When R-3m B6O(0001) on F-43m InSb(111)A is calculated with r2SCAN+rVV10, the work of separation is 2.51 J/m^2, the minimum distance across the interface d_min is 2.31 Å and the interfacial dipole energy is 0.295 eV.
We ran r2SCAN+rVV10 on Ni(111) on top of LaPO₄(010) (remark: this method failed a lab check: a work of adhesion's change between two substrates) and found that its work of separation is 0.790 J/m^2, its work of adhesion Wad (at most 2γ_metal) is 0.792 J/m^2 and its contact angle (CA) is 133 deg.
When Cu(111) on top of Li₃PO₄(110) is calculated with r2SCAN+rVV10 (remark: this method failed a lab check: a work of adhesion's change between two substrates), the work of separation is 0.480 J/m^2, the work of adhesion Wad (at most 2γ_metal) is 0.484 J/m^2 and the contact angle (CA) is 138 deg.
When I4/mcm Ta2B(101) on Pnma SrTa2O6(100) is calculated with r2SCAN+rVV10 (remark: this method failed a lab check: work of separation), the work of separation is 2.19 J/m^2.